[r²SCAN] scandium (Sc) in R-3m: calculated band gap E_g = 0.0 eV [experiment: Sc (phase not stated): band gap 0 eV (metallic, no gap)]
[r²SCAN] La2Ni6GaSi in C2/m: R(450 nm) = 50 %, R(550 nm) = 58 %, R(633 nm) = 64 %, R(650 nm) = 65 %
[r²SCAN+rVV10] CuAgCs2Cl4 in Fddd: m_h* along a = 10 mₑ
[r²SCAN+rVV10] HgAgSBr in Pmma: hole effective mass along the b axis = 1.1 mₑ, hole effective mass along the c axis = 2.3 mₑ, m_h* along a = 2.7 mₑ
[r²SCAN] Nb4Ru in C2/m: mean atomic volume = 17 Å³/atom
[r²SCAN] LaRe4GeSi in Amm2: absorptive part of the interband relative permittivity at 0.5 eV = 24, absorptive part of the interband relative permittivity at 0.75 eV = 23, absorptive part of the interband relative permittivity at 1 eV = 22, absorptive part of the interband relative permittivity at 1.25 eV = 15, absorptive part of the interband relative permittivity at 1.5 eV = 13, absorptive part of the interband relative permittivity at 2 eV = 13
[r²SCAN] Ga3IrCa2 in P63/mmc: average interband ε₂ between 800 and 2500 nm = 25
[r²SCAN] Ti5VGa3 in P63/mcm: free-carrier plasma frequency = 1.84 eV, root-mean-square Fermi velocity = 1.82 ×10⁵ m/s, ρλ = 29.8 ×10⁻¹⁶ Ω m², min. plasma freq. = 1.19 eV, highest plasma frequency ω_p in any direction = 2.70 eV, ρ_0λ along the best axis = 15.4 ×10⁻¹⁶ Ω m²
[r²SCAN] MgZnSn2 in P4/mmm: Zn NQCC (absolute value) = 0.154 MHz, highest ν_NQR(Zn) = 0.046 MHz, Sn-site V_zz = 8.97 ×10²¹ V/m², asymmetry parameter η of the Sn EFG tensor = 0.41
[r²SCAN+rVV10] Sn2La5OSe in P4/mmm: C_abs/V of a small sphere in water (400–700 nm) = 20 μm²/μm³, C_abs/V of a small sphere in water (700–1350 nm) = 8.4 μm²/μm³
[r²SCAN] InSr2Si2 in Cmmm: C44 = 30.9 GPa, C55 = 44.2 GPa, C66 = 30.1 GPa
[r²SCAN+rVV10] Cu2Tl3Br2Cl5 in I4/mmm: magnetic moment = 0.0 μB/atom